H₄I₃In₂N (space group #156), gap: HSE06, wavelength: 1064, thickness: 500
functional: r²SCAN with independent particles and HSE06's gap, at 1064 nm
refractive index at 1064 nm (for photon energies below the direct gap): 2.49
birefringence Δn at 1064 nm for a photon energy below the direct gap: 0.038